DFT results

According to PBE+D3(BJ), trigonal BiBe₂Br in P3m1, #156 has a calculated density of 5.604 g cm⁻³, an average nearest-neighbor distance of 2.427 Å, an a of 4.048 Å, a lattice constant c of 6.408 Å and an avg. NN distance at the Br site (4 neighbors) of 2.511 Å.
According to PBEsol, trigonal GaAlScN₃ in P3m1, #156 has a calculated density of 5.266 g cm⁻³, an average nearest-neighbor distance of 2.106 Å, an a of 3.023 Å, a lattice constant c of 7.320 Å and an avg. NN distance at the Al site (6 neighbors) of 2.080 Å.